{"compound": "ScGe2TaO8", "space_group": "I-4m2", "method": "PBEsol", "C13 [GPa]": 143.2, "C33 [GPa]": 464.7, "C44 [GPa]": 87.90, "Poisson's ratio (Hill)": 0.317, "polycrystalline longitudinal sound velocity [km/s]": 7.309, "transverse wave speed cT in a polycrystalline solid [km/s]": 3.783}
{"compound": "Nb1 Ni2 Rh1", "space_group": "No. 123", "method": "PBEsol", "C13 [GPa]": 180.0, "C33 [GPa]": 358.5, "C44 [GPa]": 149.5, "Drude ħω_p (rms average over x, y and z) [eV]": 2.943, "basal-plane Drude plasma energy ħω_p [eV]": 2.967, "ωp ∥ c [eV]": 2.894}
{"compound": "Au1 Ni2 Sn1", "space_group": "No. 123", "method": "HSE06", "C13 [GPa]": 149.8, "C33 [GPa]": 194.8, "C44 [GPa]": 86.09, "Poisson's ratio (Hill)": 0.365, "polycrystalline longitudinal sound velocity [km/s]": 4.272, "transverse wave speed cT in a polycrystalline solid [km/s]": 1.970}
{"compound": "In2 N5 Sc2 Y1", "space_group": "No. 160", "method": "PBEsol", "C13 [GPa]": 98.93, "C33 [GPa]": 349.7, "C44 [GPa]": 87.51, "Poisson's ratio (Hill)": 0.261, "polycrystalline longitudinal sound velocity [km/s]": 7.171, "transverse wave speed cT in a polycrystalline solid [km/s]": 4.076}
{"compound": "Mo1 Ru1 Ta1 W1", "space_group": "No. 99", "method": "PBEsol", "C13 [GPa]": 195.1, "C33 [GPa]": 451.2, "C44 [GPa]": 120.3, "Drude ħω_p (rms average over x, y and z) [eV]": 4.140, "basal-plane Drude plasma energy ħω_p [eV]": 4.285, "ωp ∥ c [eV]": 3.834}
{"compound": "Sr2CuAg", "space_group": "P4/mmm", "method": "HISS", "C13 [GPa]": 14.50, "C33 [GPa]": 44.07, "C44 [GPa]": 12.24, "Poisson's ratio (Hill)": 0.266, "polycrystalline longitudinal sound velocity [km/s]": 2.998, "transverse wave speed cT in a polycrystalline solid [km/s]": 1.693}
{"compound": "Sc5Al3N8", "space_group": "R-3m", "method": "PBEsol", "C13 [GPa]": 96.87, "C33 [GPa]": 490.2, "C44 [GPa]": 145.8, "Poisson's ratio (Hill)": 0.218, "polycrystalline longitudinal sound velocity [km/s]": 10.09, "transverse wave speed cT in a polycrystalline solid [km/s]": 6.059}
{"compound": "RbAg3Te2", "space_group": "P-3m1", "method": "PBEsol", "C13 [GPa]": 9.76, "C33 [GPa]": 11.52, "C44 [GPa]": 12.42, "Poisson's ratio (Hill)": 0.249, "polycrystalline longitudinal sound velocity [km/s]": 2.107, "transverse wave speed cT in a polycrystalline solid [km/s]": 1.218}
{"compound": "Al1 Ga5 N6", "space_group": "No. 146", "method": "PBEsol", "C13 [GPa]": 94.05, "C33 [GPa]": 385.8, "C44 [GPa]": 93.99, "Poisson's ratio (Hill)": 0.259, "Vickers hardness (empirical model) [GPa]": 16.56, "polycrystalline longitudinal sound velocity [km/s]": 7.713}
{"compound": "Au1 Ca2 Pd1", "space_group": "No. 123", "method": "PBEsol", "C13 [GPa]": 45.95, "C33 [GPa]": 91.34, "C44 [GPa]": 30.51, "Drude ħω_p (rms average over x, y and z) [eV]": 5.538, "basal-plane Drude plasma energy ħω_p [eV]": 5.491, "ωp ∥ c [eV]": 5.632}
{"compound": "Be3 Cd3 Se2 Te4", "space_group": "No. 156", "method": "PBEsol", "C13 [GPa]": 33.27, "C33 [GPa]": 120.5, "C44 [GPa]": 14.26, "Poisson's ratio (Hill)": 0.338, "polycrystalline longitudinal sound velocity [km/s]": 3.639, "transverse wave speed cT in a polycrystalline solid [km/s]": 1.799}
{"compound": "TaRu2Pt", "space_group": "I-4m2", "method": "PBEsol", "C13 [GPa]": 211.3, "C33 [GPa]": 501.9, "C44 [GPa]": 210.0, "Drude ħω_p (rms average over x, y and z) [eV]": 4.576, "basal-plane Drude plasma energy ħω_p [eV]": 4.713, "ωp ∥ c [eV]": 4.288}
{"compound": "Cl6 In2 Rb1 Sc1", "space_group": "No. 146", "method": "PBEsol", "C13 [GPa]": 12.37, "C33 [GPa]": 12.24, "C44 [GPa]": 5.97, "Poisson's ratio (Hill)": 0.419, "polycrystalline longitudinal sound velocity [km/s]": 2.456, "transverse wave speed cT in a polycrystalline solid [km/s]": 0.915}
{"compound": "Cd1 S5 Se1 Zn5", "space_group": "No. 156", "method": "PBEsol", "C13 [GPa]": 45.04, "C33 [GPa]": 135.6, "C44 [GPa]": 24.58, "Poisson's ratio (Hill)": 0.321, "polycrystalline longitudinal sound velocity [km/s]": 4.936, "transverse wave speed cT in a polycrystalline solid [km/s]": 2.534}
{"compound": "Ba2CaAu", "space_group": "P4/mmm", "method": "PBEsol", "C13 [GPa]": 13.68, "C33 [GPa]": 25.11, "C44 [GPa]": 10.85, "Drude ħω_p (rms average over x, y and z) [eV]": 2.971, "basal-plane Drude plasma energy ħω_p [eV]": 3.084, "ωp ∥ c [eV]": 2.731}
{"compound": "Al1 B1 P1 Sb1", "space_group": "No. 160", "method": "PBEsol", "C13 [GPa]": 39.20, "C33 [GPa]": 207.2, "C44 [GPa]": 45.63, "Poisson's ratio (Hill)": 0.235, "Vickers hardness (empirical model) [GPa]": 8.798, "polycrystalline longitudinal sound velocity [km/s]": 6.409}